Task: estimate the r2SCAN+rVV10 result for CdBiTlCl6 (P-31c, #163).
Answer: electron mass (in the ab plane) 1.1 m_e and electron mass (along c) 1.1 m_e

Task: estimate the r2SCAN meta-GGA result for PuRb2O4 (I4/mmm, #139).
Answer: electron mass (in the ab plane) 2.7 m_e

Q: What does r2SCAN+rVV10 give for Ag2TlCsCl4 (I222, #23)?
A: The electron mass (along b) is 1.1 m_e, the electron mass (along c) is 1.2 m_e and the electron mass (along a) is 1.4 m_e.

Task: estimate the r2SCAN+rVV10 result for C5H11N (P2_1/c, #14).
Answer: electron mass (at 7° from c) 1.1 m_e, electron mass (along b) 2.1 m_e and electron mass (at 7° from the normal to the bc plane) 2.9 m_e

Q: What does r2SCAN+rVV10 give for K2HfS3 (Cmcm)?
A: The electron mass (along c) is 0.28 m_e, the electron mass (along a) is 1.6 m_e and the electron mass (along b) is 4.7 m_e.

Task: estimate the r2SCAN+rVV10 result for AgCs2ICl6 (I4/mmm, #139).
Answer: electron mass (in the ab plane) 0.086 m_e

Q: What does r2SCAN+rVV10 give for CsKAgSb (P21/m)?
A: The electron mass (along b) is 0.20 m_e, the electron mass (along a) is 0.56 m_e and the electron mass (normal to the ab plane) is 1.2 m_e.

Q: What does r2SCAN+rVV10 give for BiHoBr6 (C2, #5)?
A: The electron mass (at 6° from [101]) is 1.4 m_e, the electron mass (along b) is 2.9 m_e and the electron mass (at 9° from [10−1]) is 4.9 m_e.

Task: estimate the r2SCAN meta-GGA result for SrAsH (P2_1/m, #11).
Answer: electron mass (at 7° from the normal to the ab plane) 0.26 m_e, electron mass (along b) 0.49 m_e and electron mass (at 7° from a) 0.71 m_e

Task: estimate the r2SCAN+U result for CrAsO4 (Cmmm, #65).
Answer: electron mass (along b) 0.63 m_e, electron mass (along c) 0.68 m_e and electron mass (along a) 0.75 m_e

Experiment gives SnCdP2 (I-42d) an electron mass of 0.035 m_e (density-of-states) and an electron mass of 0.036 m_e (chalcopyrite, 300 K).
Q: What does r2SCAN+rVV10 give for chalcopyrite SnCdP2 (I-42d, #122)?
A: The electron mass (in the ab plane) is 0.087 m_e and the electron mass (along c) is 0.078 m_e.

Q: What does r2SCAN+U+rVV10 give for CrInF3 (P-1, #2)?
A: The electron mass (at 27° from [11−1]) is 0.70 m_e, the electron mass (at 7° from [1−1−1]) is 1.5 m_e and the electron mass (at 23° from [1−11]) is 4.3 m_e.

Q: What does r2SCAN meta-GGA give for Sc2SiO5 (I4_1/amd, #141)?
A: The electron mass (in the ab plane) is 0.83 m_e and the electron mass (along c) is 0.81 m_e.

Q: What does r2SCAN meta-GGA give for GeS (Fddd)?
A: The electron mass (along a) is 0.22 m_e, the electron mass (along b) is 0.30 m_e and the electron mass (along c) is 1.4 m_e.

Q: What does r2SCAN+U give for Cr2Y2O7 (C2/m, #12)?
A: The electron mass (along b) is 2.3 m_e, the electron mass (at 15° from c) is 6.8 m_e and the electron mass (at 15° from the normal to the bc plane) is 11 m_e.

Q: What does r2SCAN+rVV10 give for In2SiSeS2 (C2/m)?
A: The electron mass (at 15° from c) is 0.36 m_e, the electron mass (at 15° from the normal to the bc plane) is 0.70 m_e and the electron mass (along b) is 0.81 m_e.

Q: What does r2SCAN meta-GGA give for KDyGe2O6 (C2/c)?
A: The electron mass (at 5° from the normal to the ab plane) is 0.39 m_e, the electron mass (at 5° from a) is 0.49 m_e and the electron mass (along b) is 0.55 m_e.

Q: What does r2SCAN+rVV10 give for CdCl2 (P-3m1)?
A: The electron mass (in the ab plane) is 0.36 m_e and the electron mass (along c) is 0.44 m_e.

Task: estimate the r2SCAN meta-GGA result for Na2Ti(BO3)2 (C2/m).
Answer: electron mass (along b) 1.9 m_e, electron mass (at 16° from c) 3.1 m_e and electron mass (at 16° from the normal to the bc plane) 5.4 m_e

Task: estimate the r2SCAN+rVV10 result for ZnSeO3·H2O (P2_1/c, #14).
Answer: electron mass (at 16° from c) 3.8 m_e and electron mass (across that direction) 5.1 m_e

Task: estimate the r2SCAN meta-GGA result for kusachiite (CuBi2O4).
Answer: electron mass (in the ab plane) 6.5 m_e and electron mass (along c) 3.3 m_e

Task: estimate the r2SCAN meta-GGA result for BeCa2N2 (I4/mmm, #139).
Answer: electron mass (in the ab plane) 0.43 m_e and electron mass (along c) 0.28 m_e

Task: estimate the r2SCAN+rVV10 result for HgTc2O8 (P-3m1).
Answer: electron mass (in the ab plane) 2.2 m_e and electron mass (along c) 39 m_e

Q: What does r2SCAN+rVV10 give for YCl2F (Immm, #71)?
A: The electron mass (along a) is 0.49 m_e, the electron mass (along c) is 0.82 m_e and the electron mass (along b) is 3.1 m_e.

Q: What does r2SCAN meta-GGA give for Sn2CaS3 (P-3m1, #164)?
A: The electron mass (in the ab plane) is 0.24 m_e and the electron mass (along c) is 0.48 m_e.

Q: What does r2SCAN+U+rVV10 give for CrTl3Br6 (P2_1/c, #14)?
A: The electron mass (along b) is 1.0 m_e, the electron mass (at 5° from a) is 1.6 m_e and the electron mass (at 5° from the normal to the ab plane) is 4.2 m_e.

Task: estimate the r2SCAN+rVV10 result for Br5AsF6 (C2/c, #15).
Answer: electron mass (along b) 5.3 m_e, electron mass (at 2° from [10−1]) 5.7 m_e and electron mass (at 9° from [101]) 31 m_e

Q: What does r2SCAN+rVV10 give for C24H20N4O4 (P-1, #2)?
A: The electron mass (at 2° from [11−1]) is 1.9 m_e, the electron mass (at 6° from [1−1−1]) is 5.3 m_e and the electron mass (at 14° from [1−11]) is 7.5 m_e.

Q: What does r2SCAN meta-GGA give for Rb2KPb2F7 (C2/m)?
A: The electron mass (along c) is 0.58 m_e, the electron mass (along b) is 0.75 m_e and the electron mass (normal to the bc plane) is 0.89 m_e.

Q: What does r2SCAN meta-GGA give for K2PtI6O18 (R-3, #148)?
A: The electron mass (in the ab plane) is 17 m_e and the electron mass (along c) is 23 m_e.

Q: What does r2SCAN meta-GGA give for YNaSi2O6 (P2_1/c, #14)?
A: The electron mass (along c) is 0.50 m_e, the electron mass (along b) is 0.52 m_e and the electron mass (normal to the bc plane) is 0.52 m_e.

Q: What does r2SCAN meta-GGA give for TiLi2NaF8 (P2/m, #10)?
A: The electron mass (at 8° from [101]) is 4.5 m_e and the electron mass (at 8° from [10−1]) is 42 m_e.